DFT results

crystal & symmetry & system & method & remark & tensile σ$_{ideal}$ (estimated at r2SCAN ε$_{peak}$) [GPa] \\
\hline
SiC & F$\bar{4}$3m, #216 & constant hydrostatic P = 4 GPa, tension ∥ [100], other σ$_{ij}$ relaxed, σ and ε referenced to the state under P alone & HSE06 on r2SCAN geometries & not checked against measurements & 112.8 \\